Compound & Theory & Remark & Hopping activation energy on the upper side of the step, on the terrace [eV] & hop barrier for an adatom attached at the step's foot, moving along the step [eV] & Step-descent barrier by hopping, from the upper step edge [eV] & ES barrier for descent by hopping, E_saddle(step) − E_saddle(terrace) [eV] & Eex for descent of the step (from the upper edge) [eV] & ES barrier for descent by exchange, E_saddle(step) − E_saddle(terrace) [eV] \\
\hline
single Au adatom at an A step (with a square microfacet) of Pt(111) & DFT-PBEsol & the same calculation in r2SCAN+rVV10 missed its lab check on barriers & 0.186 & 0.561 & 0.182 & -0.223 & 0.681 & 0.277 \\
single Zn adatom at an A step (with a square microfacet) of Ag(111) & RPBE & the same calculation in r2SCAN+rVV10 missed its lab check on barriers & 0.046 & 0.227 & 0.053 & 0.003 & 0.190 & 0.140 \\
a single Mo adatom at a B step (with a triangular microfacet) of Pd(111) & RPBE & the same calculation in r2SCAN+rVV10 missed its lab check on barriers; the adatom is metastable, as it's lower once it enters or rearranges the surface; functionals disagree on its spin; the slab's magnetism may be an artefact & 0.035 & 0.214 & 0.867 & 0.832 & 0.104 & 0.069 \\
isolated Ta adatom at a close-packed step edge of Rh(100) & r²SCAN+rVV10 & this method missed its lab check on barriers; the program warned about an electronic state; the slab's magnetism may be an artefact & 1.415 & 0.905 & 2.111 & 1.051 & 0.675 & -0.385 \\
single Al adatom at an Mg-substituted B-type step of Al(111), with every second edge atom replaced by Mg & RPBE & the same calculation in r2SCAN+rVV10 missed its lab check on barriers; the added element's arrangement is assumed & 0.078 & 0.464 & 0.621 & 0.580 & 0.017 & -0.025 \\